- LiCO2Br [Pmmn]: r2SCAN+rVV10 shortest C–O bond length 1.16 Å, shortest Li–O bond length 2.27 Å, shortest Li–Br bond length 2.62 Å
- TcOCl4 [P21/c]: r2SCAN+rVV10 technetium 4d occupation number per atom 4.8, occupied Tc 4d band center relative to the valence band maximum -4.65 eV, oxygen 2p occupation number per atom 4.3, occupied O 2p band center relative to the valence band maximum -4.76 eV, chlorine 3p occupation number per atom 5.3, occupied Cl 3p band center relative to the valence band maximum -2.05 eV